Y₂AsSe in #166 / r2SCAN meta-GGA / average QTAIM charge of Y: 1.77 e / average QTAIM charge of As: -1.99 e / average QTAIM charge of Se: -1.55 e
Au₂In₃Sn in #160 / r2SCAN meta-GGA / average QTAIM charge of Au: -1.08 e / average QTAIM charge of In: 0.56 e / average QTAIM charge of Sn: 0.47 e
KEuW2O8 in C2/c / r2SCAN meta-GGA / average QTAIM charge of K: 0.89 e / average QTAIM charge of Eu: 2.21 e / average QTAIM charge of W: 3.08 e / average QTAIM charge of O: -1.16 e
Se2O5 in P21/c / r2SCAN+rVV10 / average QTAIM charge of Se: 2.52 e / average QTAIM charge of O: -1.01 e
Cs₃Zn₂PaO₆ in #164 / r2SCAN meta-GGA / average QTAIM charge of Cs: 0.83 e / average QTAIM charge of Zn: 1.18 e / average QTAIM charge of Pa: 2.95 e / average QTAIM charge of O: -1.30 e
Ti4FeCo in P4/mmm / r2SCAN meta-GGA / average QTAIM charge of Ti: 0.74 e / average QTAIM charge of Fe: -1.48 e / average QTAIM charge of Co: -1.48 e
Y5Rh2Sn in I4/mcm / r2SCAN meta-GGA / average QTAIM charge of Y: 1.40 e / average QTAIM charge of Rh: -2.33 e / average QTAIM charge of Sn: -2.35 e
Y₃RuGa₃Si₂ in #189 / r2SCAN meta-GGA / average QTAIM charge of Y: 1.61 e / average QTAIM charge of Ru: -1.28 e / average QTAIM charge of Ga: -0.14 e / average QTAIM charge of Si: -1.56 e
La₂Pd₃Sn₄Ge in #115 / r2SCAN meta-GGA / average QTAIM charge of La: 1.56 e / average QTAIM charge of Pd: -0.98 e / average QTAIM charge of Sn: 0.09 e / average QTAIM charge of Ge: -0.52 e
MgVAs2O7 in P21/c / r2SCAN+U / average QTAIM charge of Mg: 1.78 e / average QTAIM charge of V: 2.16 e / average QTAIM charge of As: 2.36 e / average QTAIM charge of O: -1.24 e
Na₂USe₃ in #12 / r2SCAN+rVV10 / average QTAIM charge of Na: 0.86 e / average QTAIM charge of U: 1.97 e / average QTAIM charge of Se: -1.23 e
CaRhAsO6 in P-31c / r2SCAN meta-GGA / average QTAIM charge of Ca: 1.68 e / average QTAIM charge of Rh: 1.82 e / average QTAIM charge of As: 2.85 e / average QTAIM charge of O: -1.06 e